{"formula": "hexagonal Nb2AlC(0001)/hexagonal MoTe2(0001) interface", "xc": "r2SCAN+rVV10", "remark": "this method failed a lab check: work of separation", "W_sep [J m⁻²]": 1.89}
{"formula": "cubic TiW(100) [bcc (100)]/orthorhombic Sr3GeO(010) interface", "xc": "r2SCAN+rVV10", "shortest interatomic distance across the interface [angstrom]": 1.84}
{"formula": "a-SiO2/largely crystalline HfO2 stack with a dipole layer of 75% La/25% Mg oxide", "xc": "r²SCAN", "remark": "a learned potential made the glass", "ΔVt [V]": -0.544, "thickness gain [angstrom]": 2.555, "per-cation energy referenced to the corresponding crystalline oxide [eV]": -0.450}
{"formula": "crystalline AuW–Al2O3 interface, with 4.5 O/nm² at the interface", "xc": "r²SCAN", "remark": "a learned potential made the glass; this method failed its lab check", "effective workfunction Φ_eff [eV]": 5.061}